Calculated properties

crystal & space group & case & theory & remark & result \\
\hline
cubic GaP & - & Hg substitutional on Ga (Hg_{Ga}), total magnetization (μB): 1 for q = 0, 0 for q = -1 & DD-r2SCAN & depends on the cell's size; such values missed their lab check & structural relaxation energy of the q = 0 state from the atomic positions of the q = -1 state 0.05 eV; S_HR in charge state 0, from the geometry of charge state -1 2.5; effective phonon energy at charge 0, 0/-1 configuration coordinate 15 meV; structural relaxation energy of the q = -1 state from the atomic positions of the q = 0 state 0.07 eV; S_HR in charge state -1, from the geometry of charge state 0 2.9; effective phonon energy at charge -1, 0/-1 configuration coordinate 18 meV \\
NbOI₂-type TaOClBr monolayer, Cl above / Br below & - & optimized from a polar starting geometry & HSE06 on r2SCAN+rVV10 geometries & not checked against measurements; it has no polar well & theoretical band-gap energy 1.88 eV \\
wurtzite GaN & P6₃mc & defect pair of a P substitutional on N and the F interstitial (P_{N}–Fᵢ), μ_tot(q = +2) = 1 μB, μ_tot(q = +1) = 0 μB, q = +1 in a metastable atomic configuration & DD-r2SCAN & it has rearranged away from the named sites; one charge is never the lowest (negative U); such values missed their lab check & structural relaxation energy of the q = +2 state from the atomic positions of the q = +1 state 0.79 eV; S_HR in charge state +2, from the geometry of charge state +1 26; effective phonon energy at charge +2, +2/+1 configuration coordinate 27 meV; structural relaxation energy of the q = +1 state from the atomic positions of the q = +2 state 0.65 eV; S_HR in charge state +1, from the geometry of charge state +2 21; effective phonon energy at charge +1, +2/+1 configuration coordinate 26 meV \\
α-quartz SiO₂ & P3₂21 & defect pair of a Mg substitutional on Si and a S substitutional on O (Mg_{Si}–S_{O}), charge -1, spin 1/2, about C1 symmetry, nucleus: S with 1 Si at 2.08 Å and 1 Mg at 2.53 Å, part of the defect and with the most spin & DFT-HSE06 & the isotropic part lacks core polarization & isotropic ³³S hyperfine constant 25.9 MHz; ³³S anisotropic hf interaction constant b (A_parallel = a_iso + 2b) 76.8 MHz \\
β-Si3N4(0001) with 6.0 NH2 and 6.0 NH per nm² & - & reaction N-ZrCl(NH2)2* + NH3 → N-Zr(NH2)3* + HCl (co-reactant's ligand exchange; following N-H* + ZrCl4 → N-ZrCl3* + HCl and then N-ZrCl3* + NH3 → N-ZrCl2(NH2)* + HCl and then N-ZrCl2(NH2)* + NH3 → N-ZrCl(NH2)2* + HCl; the grafted Zr is bonded to one N and three NH2 of the surface), 1.50 nm² cell & transition-state theory on rev-vdW-DF2//r2SCAN+rVV10 & r2SCAN+rVV10 missed its lab check on barriers; the products lie above the transition state & log10(r/s⁻¹) per free site from the gas at 1 Torr and 100 °C -2.7; log10(r/s⁻¹) per free site from the gas at 1 Torr and 200 °C -1.6; log10(r/s⁻¹) per free site from the gas at 1 Torr and 300 °C -0.8; log10(r/s⁻¹) per free site from the gas at 1 Torr and 400 °C -0.3; log10 surface reaction rate constant (s⁻¹, from the adsorbed state, 100 °C) 1.4; log10 surface reaction rate constant (s⁻¹, from the adsorbed state, 200 °C) 3.6 \\
wurtzite AlN & - & defect pair of a Mg substitutional on Al and an O substitutional on N (Mg_{Al}–O_{N}), charge +1, spin 1/2, about Cs symmetry, nucleus: N with 4 Al at 1.88 to 1.90 Å, 2.92 Å from the atom with the most spin & PBEsol on HSE06 geometries & - & ¹⁴N isotropic hyperfine coupling constant 1.10 MHz; axial part b of the ¹⁴N hyperfine interaction (A∥ = a_iso + 2b) 2.74 MHz; ¹⁴N nuclear quadrupole coupling constant 0.30 MHz; Voronoi spin population of the atom 0.052 electrons \\
ZnSnO₃ in non-crystalline form & - & reaction Zn-O + H2 → Zn-H + H-O of one molecule with one Zn-O bond, Zn–O scission at a site chosen as representative, 2.07 Å bond, target Zn bound to 4 O, leaving-group O shared by 3 Zn and 1 Sn at 80°, 109° and 125° to the cleaved bond & PBE0-D3(BJ) on r2SCAN+rVV10 geometries & a learned potential made the glass & theoretical supercell bandgap at the Γ point prior to insertion of the molecule 3.16 eV; theoretical E_g(Γ) of the cell in the reactant complex 3.31 eV \\
TaP & I4₁md & self-supporting film (orientation (001), thickness 0.57 nm), 4-atomic-layer slab, asymmetric termination, ordered F adsorption on the Ta-terminated top side at a coverage of 9 × 10¹⁴ atoms/cm² & RPBE on rescaled r2SCAN geometries & - & Fermi-level DOS normalized per conductor atom 0.562 states/(eV atom) \\
diffusion of the interstitial F along the Σ5 (310)[001] symmetric tilt grain boundary in fluorite NiSi2 & - & - & RPBE & not checked against measurements & E_m along [001] 1.79 eV; E_m along [13̄0] 1.79 eV; migration barrier along the easiest direction, referenced to bulk 0.88 eV; migration barrier in the easiest direction minus the bulk's, plus the segregation energy -1.25 eV \\
rearranged form of bare monoclinic HfO2(001), then modified (O replaced by 2 F: 2.8 per nm²) & - & recoil ejection of HfF2 from the surface, kick along the outward normal to the group HfF2 as a whole with ligands that it shared with its neighbours, which has 4 Hf-O and 2 F-Hf bonds to the surface and whose Hf lies 1.21 Å below the highest atom, 1.06 nm² cell at 0 K, one trajectory after a recoil of 21.6 eV, the departing fragment being the kicked atoms with any ligands that hung on them, less any that have broken away & r2SCAN molecular dynamics & - & peak retarding force on the leaving fragment 6.73 eV/Å; height gained by the departing fragment at the maximum pull-back force 0.92 angstrom \\
dissociation of adsorbed SiH₃CH₃ into SiH₂CH₃* and H* on Si-terminated CoSi₂(111) bearing 3.6 CO per nm² & - & supercell area of 1.12 nm² & rev-vdW-DF2 & not checked against measurements & reaction energy at infinite separation of the adsorbed species -0.49 eV \\
anatase-phase TiO₂ with 1 Ti replaced by Dy and 1 O replaced by F in a cell of 16 formula units & - & most stable configuration found, fully relaxed cell, P1 symmetry, ideal anatase axes with a ≤ b & DFT (LDA) & not checked against measurements; functionals give different space groups; the cell is polar, so this may be a frozen ferroelectric's response; includes local shifts around the defects & ionic polarization calculated from formal charges 2.3 μC cm⁻² \\
the aqueous cleavage of the Si-N bond of Si(NH2)2-NH in the ring Si(NH2)2NH(SiH2NH)3 (a cluster model of silicon nitride) by water & - & 3 further explicit waters, in pure water, associative path & PBE0-D3(BJ)/SMD//B3LYP-D4 & this method missed its lab check; ωB97M-V's Si-N barriers are far below those from measured etch rates & ΔG‡(25 °C, largest rise from reactants or any earlier minimum) 76.9 kJ/mol; per-bond log10 TST rate (rate in s⁻¹) in water alone at T = 25 °C -0.7 \\
Ge(111) with a single hydrogen atom chemisorbed on each first-layer germanium atom & - & etch step (*Ge)GeH2Cl + HF(g) → *GeH + GeH2ClF(g) (HF breaking the last Ge-Ge back bond), cell area 1.25 nm² & HSE06-D3(BJ)//r2SCAN+rVV10 with a ωB97M-V cluster correction & r2SCAN+rVV10 missed its lab check on barriers & barrier height ΔE‡ above the adsorbed pre-reaction complex 2.12 eV; relative TS energy (separated reactants = 0) 1.85 eV; reverse activation barrier with respect to the adsorbed final state 1.92 eV \\
aqueous conversion of [VOF2(OH)2]²⁻ (square pyramidal, doublet) to [VOF2(OH)2]²⁻ (trigonal bipyramidal, doublet) & - & - & ωB97M-V/SMD//B3LYP-D4 with 12 explicit outer waters and a learned potential's vibrations & not checked against measurements; unsure by about 10 kJ/mol & standard Gibbs free energy change at 25 °C 10.0 kJ/mol \\
the aqueous cleavage of the Ge-O bond of Ge(OH)F2-OSiH3 (a cluster model of SiGe's oxide) by HCl & - & 3 further explicit waters, etchant at 1 mol/L, its parts already together, associative path & ωB97M-V/C-PCM//B3LYP-D4 & this method missed its lab check; the change with temperature is unreliable; another path, with a much lower barrier, may be taken instead & decadic logarithm of the Eyring–Polanyi rate per bond in s⁻¹ at 80 °C with the pre-formed etchant complex at 1 mol dm⁻³ 7.0 \\
vacancy-compensated Sr-doped Hf₀.₅Zr₀.₅O₂ (monoclinic, P21/c) with 3.12% Sr on cation sites and 1.56% vacancies on O sites & - & Zr₁₆Hf₁₅SrO₆₃ SQS supercell, one configuration, matched to the polar phase's (001) plane at -2% biaxial strain, own lowest-energy orientation & DFT-PBEsol & not checked against measurements & energy difference from the polar Pca2_1 film, E − E_film(Pca2_1) -30.1 meV per formula unit \\
non-crystalline In-Ga oxide of metal composition In:Ga = 2:1 & - & In atom (bonded to 6 O at 2.04 to 2.53 Å), defect-free, melt-quenched sample 6 & r2SCAN with semicore states & such values missed their lab check, which had only other elements; a learned potential made the glass & ¹¹⁵In quadrupolar coupling constant C_Q 480 MHz \\
hydroxylated (0001) slab of hexagonal La₂O₃ (OH coverage: 10.0 nm⁻²) & - & C atom (in C4H10Al; bonded to 3 H and C; one of 2 alike) of the adsorbed product of the step O-H* + AlEt3 → O-AlEt2* + C2H6, surface coverage 0.83 nm⁻² & r2SCAN+rVV10 & one of several forms of this termination; the surface is metastable, as it has a lower form; the product may have lower forms & shortest C–H bond length 1.09 angstrom; longest C–H bond length 1.10 angstrom; C-C bond distance 1.54 angstrom; height z (z = 0 at the top heavy atom of the adsorbate-free surface) 2.7 angstrom \\
a shorted capacitor of polar (Pca21) Hf0.5Zr0.5O2 (001) between W(110) electrodes & - & 8 cation planes thick, ordered alloy, bcc W strained to fit the film, abrupt single-domain model, polarization counted from cubic fluorite, with Ta in place of the metal of the electrode's first plane at its top interface, at the top electrode & TASK on r2SCAN+rVV10 geometries & the same calculation in r2SCAN+rVV10 missed its lab check; includes any change in the interface's bonding & change in electron Schottky barrier height on polarization reversal (P away from minus toward the electrode) -0.04 eV \\
adsorbed CH₃CHCH₃ on Si/Ti-terminated Ti₅Si₃(0001) & - & - & rev-vdW-DF2 & the program warned about an electronic state & closest C(ads)–Ti(surf) contact 2.39 angstrom; closest H(ads)–Ti(surf) contact 2.03 angstrom; C-C bond length of the adsorbed species 1.55 angstrom \\
SiH4 adsorbed on Si-terminated tetragonal MoSi2(112) precovered with 4.8 Cl per nm² & - & 1.24 nm² cell & RPBE//rev-vdW-DF2 & the same calculation in rev-vdW-DF2 missed its lab check on clean surfaces & adsorption energy, with more negative values meaning stronger binding 0.23 eV; change in adsorption energy relative to the clean surface (positive = weaker binding) 0.13 eV \\
the reaction MoF6* + Zn* → MoF5* + ZnF* on Mo(110) precovered with 14.3 Zn per nm² & - & 1.12 nm² cell & harmonic transition-state theory on rev-vdW-DF2 & this method missed its lab check on clean surfaces' barriers; the barrier may be too low, as DFT didn't follow the whole path; DFT didn't follow the whole path; may be too fast, as any rise to the separated fragments isn't counted & log10 of the forward reaction rate per site in s⁻¹ at unit coverages and 200 °C 7.7; log10 of the forward reaction rate per site in s⁻¹ at unit coverages and 300 °C 8.3; log10 of the forward reaction rate per site in s⁻¹ at unit coverages and 400 °C 8.8 \\
non-crystalline In-Zn oxide of metal composition In:Zn = 1:2 & - & Zn atom (bonded to 4 O; 3.76 Å from the defect) at an O vacancy with one H 2.9 Å away (charge -1; as H on metal; the missing O was bonded to 4 Zn; the metals nearest to the vacant site are Zn at 1.5 Å, Zn at 1.6 Å, Zn at 1.8 Å, Zn at 2.3 Å and Zn at 3.2 Å) & LAK on r2SCAN geometries & such values missed their lab check; a learned potential made the glass; it may ionize in a larger cell; metals trap two of the electrons, and in HSE06 such forms are almost never as stable as charge +1 & zinc-67 quadrupolar coupling C_Q 13.5 MHz \\